Simulation summary

Cl⁻ formation from gaseous AlCl3 by electron-induced ion-pair dissociation, leaving AlCl2⁺ | B2GP-PLYP-D3(BJ)//ωB97X-D3(BJ) (remark: not checked against measurements) | thermochemical threshold at 0 K: 9.19 eV
clean (111) surface of copper, reaction Ru(EtCp)2 → C14H17Ru* + H* (by C-H scission; Ru(EtCp)2 = bis(ethylcyclopentadienyl)ruthenium) at a full inhibitor layer of acetylacetone (enol) (bound by Hacac → C5H7O2* + ½ H2; 2.7 per nm²), surface cell area 1.48 nm², p = 10 Pa | transition-state theory on r2SCAN+rVV10 (remark: not checked against measurements; an unconfirmed saddle; assumes that the H is carried off; the inhibitors move aside, over an unknown barrier; with estimated vibrations) | log10(r_net / s⁻¹) per site at 150 °C, competing reactions neglected: -10.7 | log10(r_net / s⁻¹) per site at 250 °C, competing reactions neglected: -8.8 | log10(r_net / s⁻¹) per site at 350 °C, competing reactions neglected: -7.4
tantalum hydride (TaH2) (Fm-3m, #225), DFT-r2SCAN optimised crystal structure | r2SCAN + spin-orbit coupling + Boltzmann transport with a constant relaxation time (remark: the same calculation in r2SCAN missed its lab check on Hall coefficients for a constant mean free path) | ordinary Hall coefficient R_0 in the weak-field limit at 295 K (negative for electron-like carriers): -1.81 ×10⁻¹⁰ m³/C
Sc in place of Al paired with O in place of N at the 180° domain wall on (21-30) in wurtzite AlN, an IDB* with a kink every 2½ cells, whose step moves those kinks, charge +1, defect at (0.333, 0.667, 0) and (0.667, 0.333, 0) of the non-polar parent's cell, one defect per 82 Å² of wall | LDA on r2SCAN+rVV10 geometries (remark: not checked against measurements; uncorrected for its images' field, which can attract the wall) | energy barrier for the domain wall to step through the defect in the easier direction: 0.376 eV | E_b (wall step through the defect, harder direction): 0.377 eV | largest overall uphill energy for the domain wall to get past the defect, easier of the two directions: 1.259 eV | highest overall energy barrier for domain-wall motion past the defect in the harder direction: 1.268 eV
binding of the C3H5O3⁻ anion to [Zn(H2O)6]²⁺ yielding [Zn(C3H5O3)(H2O)5]⁺ + H2O in water, ligand, in any protonation state: L-lactate | LC-ωPBE-D3(BJ)/SMD//B3LYP-D4 with no outer waters (remark: the same calculation in ωB97M-V/SMD missed its lab check; the method's mean absolute error on like measurements is 8.8 log units) | binding constant expressed as log10 K at 25 °C: 5.1
alpha-Ti (P63/mmc), H migration by the interstitial mechanism, path: the lowest for long-range travel | RPBE | migration barrier E_m: 0.46 eV
amorphous multicomponent oxide with In, Ga and Zn cations in a mole ratio of 2:1:1, O atom (bonded to 2 In and 1 Zn; 2.73 Å from the defect) at an O vacancy (charge +2; the missing O was bonded to 3 In and 1 Zn; nearest metals In at 2.2 Å, In at 2.2 Å, In at 2.4 Å, Zn at 2.9 Å and In at 3.6 Å) | HSE06 on r2SCAN geometries (remark: such values missed their lab check; a learned potential made the glass; includes a lasting rearrangement of the glass) | ¹⁷O quadrupole coupling C_Q (eQV_zz/h): 3.54 MHz
gas-phase dissociative electron attachment e⁻ + SbH2Ph → SbH2⁻ + Ph | PBE0-D3(BJ)//ωB97X-D3(BJ) (remark: not checked against measurements) | thermochemical threshold at 0 K: 1.44 eV
Ti5CuSb3 (P63/mcm), r2SCAN structure | r2SCAN + Boltzmann transport with a constant mean free path (remark: this method missed its lab check; the bands' parts of the mean Hall coefficient nearly cancel, so unequal scattering could change even its sign; so anisotropic that a polycrystal's value can lie far from the mean) | ordinary low-field Hall coefficient R_H for B ∥ a at 295 K (negative for electrons): 5.87 ×10⁻¹⁰ m³/C | low-field ordinary R_H (295 K, H ∥ c): -13.6 ×10⁻¹⁰ m³/C | low-field ordinary Hall constant at 295 K, averaged over field directions (positive if hole-like): -0.624 ×10⁻¹⁰ m³/C
Si0.5Ge0.5(100) fully covered by OH–Si–Ge–H dimers, with the adsorbates on alternating sides of the row, etch step (*Ge)(*GeH)(*Si)Si(OH) + HBr(g) → (*GeH)(*Si)SiBr(OH) + *GeH (HBr breaking the Si-Ge back bond), Si site, nearest neighbors before the step: O 1.66 Å, Si 2.36 Å, Ge 2.39 Å, Ge 2.47 Å, bond broken: 2.39 Å, cell area: 1.22 nm² | HSE06-D3(BJ)//r2SCAN+rVV10 (remark: its k-points omit Γ, so the gap may be too wide; one random arrangement of the alloy) | theoretical E_g of the thin slab before reaction, surface states included: 1.89 eV | pre-reaction highest occupied energy level of the slab with respect to vacuum: -5.00 eV | slab LUMO energy vs. vacuum before the reaction step: -3.11 eV
molybdenum silicide (MoSi2) (I4/mmm, #139), Mg substitutional on Si (Mg_Si) | LAK + defect scattering theory (remark: not checked against measurements; only the initial slope, as a whole at.% may add far less; may not be converged with the cell's size) | average residual resistivity per at.% over crystal directions, dilute limit: 81.3 μΩ cm per at.%
(210) twin in C54 TiSi2, cell setting with a < b < c | r²SCAN | largest cavity radius, center to nearest nucleus: 2.16 Å
reaction Al(N(CH3)2)2(dmap)* → Al(N(CH3)2)(dmap)* + N(CH3)2* on Al/Ni-terminated NiAl(110), dmap: 1-dimethylamino-2-propoxide | harmonic transition-state theory on RPBE//rev-vdW-DF2 | log₁₀ of the forward rate constant k_f (s⁻¹) at 200 °C: 5.5 | log₁₀ of the forward rate constant k_f (s⁻¹) at 300 °C: 6.7 | log₁₀ of the forward rate constant k_f (s⁻¹) at 400 °C: 7.5 | base-10 logarithm of the per-site reverse rate constant in s⁻¹ at 300 °C and unit coverages: 5.7 | log10 of the reaction probability per gas-surface collision at 300 °C: -13.0
wurtzite-phase AlN (0001) layer between two grounded B-terminated TiB2 (0001) contacts, 8 cation planes in the film, lattice mismatch taken up by straining the AlB2-type TiB2, sharp-interface monodomain model | PBEsol in Quantum ESPRESSO on r2SCAN+rVV10 geometries (remark: not checked against measurements) | out-of-plane electric field in the film (negative when opposite to the polarization): 6.8 MV/cm
amorphous In-Ga-Zn oxide (In:Ga:Zn = 1:1:4), O atom (bonded to 2 Ga and 2 Zn; to 2 Ga and 1 Zn without the defect; 3.07 Å from the defect) at an O vacancy holding one H (charge -1; as H on metal; the missing O was bonded to 1 In and 3 Zn; nearest metals Ga at 1.5 Å, In at 1.8 Å, Zn at 2.5 Å, Zn at 2.6 Å and Zn at 3.3 Å) | HSE06 on r2SCAN geometries (remark: such values missed their lab check; a learned potential made the glass; metals trap two of the electrons, and in HSE06 such forms are almost never as stable as charge +1) | ¹⁷O quadrupole coupling C_Q (eQV_zz/h): -3.09 MHz
formation of Ru(acac)2* + acac* from Ru(acac)3* on Ru(0001), acac: acetylacetonate | harmonic transition-state theory on RPBE//rev-vdW-DF2 (remark: an adsorbed state has a lower form, perhaps behind a barrier; DFT didn't follow the whole path; the reactant is unbound in this method, so this means little) | log₁₀ of the forward rate constant k_f (s⁻¹) at 200 °C: 9.3 | log₁₀ of the forward rate constant k_f (s⁻¹) at 300 °C: 9.9 | log₁₀ of the forward rate constant k_f (s⁻¹) at 400 °C: 10.3
Co (P63/mmc), free-standing 2.97 nm thick (0001) film, 15 atomic layers | RPBE on rescaled PBEsol geometries (remark: this method missed its lab check on elements' work functions) | work function Φ: 4.74 eV
2×1-reconstructed Si(100) with both atoms of each dimer terminated by one H apiece, reaction EtOH → OEt* + H* (by O-H scission, opening one of the surface's Si-Si bonds; EtOH = ethanol), in-plane cell area 1.18 nm² | ωB97M-V//r2SCAN+rVV10 (remark: not checked against measurements) | reaction energy to the adsorbed products, relative to the separated reactants: -1.02 eV
monoclinic HfO2 (P2_1/c, #14), Si-N pair (Si_Hf–N_i), ground-state configuration in each charge state | HSE06 (remark: the supercell may bias an open shell's anisotropy; not checked against measurements) | CTL (+2/+1) referenced to the valence band edge, cell volume changed hydrostatically by -1.5%: 2.346 eV | CTL (+2/+1) referenced to the valence band edge, cell volume changed hydrostatically by +1.5%: 2.381 eV | Fermi level above E_V at which the stable charge state changes between +2 and +1, with -2% biaxial strain in the (001) plane: 2.157 eV | (+2/+1) charge transition level above the VBM at -1% strain under uniaxial stress along [100]: 2.465 eV | (+2/+1) charge transition level above the VBM at +1% strain under uniaxial stress along [100]: 2.236 eV
cyclo[CCHCHCHCH] adsorbed on Al/Rh-terminated RhAl(110) | rev-vdW-DF2 | net Bader charge of the adsorbate: -0.98 e | adsorbate-induced work function change, one adsorbate per 1.01 nm²: -0.30 eV | ω_max of the adsorbate (harmonic): 3118 cm^-1
bare Al(111), surface Al atom (bonded to 6 Al, and to N of the adsorbate; 0.6 Å above the adsorbate-free surface's top heavy atom) beside the adsorbed product of the step Hf(NMe2)4 → Hf(NMe2)3* + NMe2*, coverage 0.91 per nm² | r2SCAN ΔSCF on r2SCAN+rVV10 geometries (remark: its lab check passed, but had no case like this; the product may have lower forms) | Al 2p3/2 core-level binding energy (CLBE, Fermi-level reference, aligned to one measured peak): 72.77 eV | Al 2p3/2 BE shift from the substrate signal: 0.12 eV | initial-state Al 2p3/2 chemical shift referenced to the substrate signal: -0.02 eV | Al 2p3/2 final-state shift vs. the substrate line: 0.14 eV
amorphous Si3N4 with 4.3 NH2 and 4.3 NH per nm², reaction N-H* + Hf(NMe2)4 → N-Hf(NMe2)3* + HNMe2 (Hf(NMe2)4 = tetrakis(dimethylamido)hafnium) at a full inhibitor layer of hexafluoroacetylacetone (enol) (bound by Hhfac + NH2* → C5HO2F6* + NH3; 1.7 per nm²), less one molecule per cell,, 1.16 nm² cell, gas at 10 Pa | transition-state theory on r2SCAN+rVV10 (remark: not checked against measurements; its edge-sharing tetrahedra may be unusually reactive; one patch of a glass that a learned potential made; the slab has a lower form; with estimated vibrations) | Arrhenius activation energy of the reaction from the adsorbed state at 250 °C: 0.45 eV | log10(A / s⁻¹) for the reaction from the adsorbed state at 250 °C: 10.7 | log10(k/s⁻¹) from the adsorbed state at 250 °C: 6.4 | base-10 logarithm of the reverse rate coefficient in s⁻¹ at 250 °C: 8.0 | log10 of the reaction probability at 250 °C: -3.7
amorphous multicomponent oxide with In, Ga and Zn cations in a mole ratio of 3:1:2, O atom (bonded to 4 In at 2.17 to 2.34 Å), defect-free, melt-quenched sample 4 | r²SCAN (remark: such values missed their lab check; a learned potential made the glass) | ¹⁷O quadrupole coupling C_Q (eQV_zz/h): 2.22 MHz | asymmetry parameter η of the electric field gradient tensor: 0.62
niobium silicide (NbSi2) (P6_222, #180), Nb interstitial (Nb_i), Nb-Si dumbbell on the Si site, approximately along ⟨2-12⟩ | r2SCAN + dilute-defect thermodynamics (remark: not checked against measurements) | apparent activation energy of defect formation at 300 °C in the perfectly stoichiometric compound: 5.87 eV | effective defect formation energy E_f,eff from the local Arrhenius slope of concentration at 300 °C, off-stoichiometric with 0.2 at.% excess Nb: 3.50 eV | effective defect formation energy E_f,eff from the local Arrhenius slope of concentration at 300 °C, off-stoichiometric with 0.2 at.% excess Si: 8.10 eV
Ir(111)-(2×2) with 0.25 ML of O in fcc sites, Mo atom (bonded to 2 O and 2 Cl, and to O of the surface) of intact adsorbed MoO2Cl2, coverage 0.98 × 10¹⁴ cm⁻² | PBEsol ΔSCF on r2SCAN+rVV10 geometries (remark: not checked against measurements; a bond of the surface opens; less sure for a transition metal in a compound) | Mo 3d5/2 XPS chemical shift vs. Mo bonded to 2 O and 2 Cl in MoO2Cl2 vapor with the adsorbate-free surface's work function added: -3.47 eV
monolayer MoS2, after adsorbing 5.7 F per nm², reaction 1/2 F2(g) → F(surface), 1.40 nm² cell | HSE06//r2SCAN+rVV10 (remark: not checked against measurements; a rebuilt layer, which a real surface needn't reach) | average ΔE of reaction over the coverage range from zero to the present coverage: -1.61 eV | average ΔE of reaction over the coverage range from 2.9 per nm² to the present coverage: -2.25 eV
gas-phase dissociative ionization e⁻ + Ir(EtCp)(cod) → Ir(cod)⁺ + EtCp + 2 e⁻, cod: 1,5-cyclooctadiene | r2SCAN-D4//ωB97X-D3(BJ) (remark: not checked against measurements) | thermochemical threshold at 0 K: 10.60 eV
elementary step CH3CH2CH2CH* → CH3CH2CH2C* + H* at the Al/Sc-terminated (111) surface of Al3Sc | harmonic transition-state theory on r2SCAN+rVV10//rev-vdW-DF2 (remark: the same calculation in rev-vdW-DF2 missed its lab check on barriers) | log₁₀ of the forward rate constant k_f (s⁻¹) at 200 °C: 0.3 | log₁₀ of the forward rate constant k_f (s⁻¹) at 300 °C: 2.6 | log₁₀ of the forward rate constant k_f (s⁻¹) at 400 °C: 4.2 | base-10 logarithm of the per-site reverse rate constant in s⁻¹ at 300 °C and unit coverages: 6.6
AlB2-type YB2, DFT-r2SCAN optimised crystal structure | r²SCAN | ρ₀λ product along a (constant mean free path approximation): 11.1 ×10⁻¹⁶ Ω m² | ρ₀λ product along c (constant mean free path approximation): 15.1 ×10⁻¹⁶ Ω m² | ρλ (constant λ, from direction-averaged σ): 12.2 ×10⁻¹⁶ Ω m²
gas-phase reaction Ti(C5Me5)(OMe)3 + HF → Ti(C5Me5)F(OMe)2 + MeOH | CCSD(T)//PBE0-D3(BJ) (remark: not checked against measurements) | enthalpy of reaction at 298 K: -38.9 kJ mol⁻¹
isolated neutral O–K atom pair, lowest state found, referenced to the free atoms | scalar-relativistic ωB97M-V (remark: not checked against measurements) | interaction energy at a separation of 1.4 Å: 3.014 eV | interaction energy at a separation of 1.5 Å: 1.110 eV | interaction energy at a separation of 1.6 Å: -0.336 eV | interaction energy at a separation of 1.8 Å: -2.114 eV
Mo(HN(CH3)2)(N(CH3)2)(NH2) adsorbed on Mo/N-terminated β-Mo2N(001) | optB88-vdW//rev-vdW-DF2 (remark: the same calculation in rev-vdW-DF2 missed its lab check) | formation energy ΔE_f with respect to solid molybdenum and gaseous CH4, NH3 and H2: 0.64 eV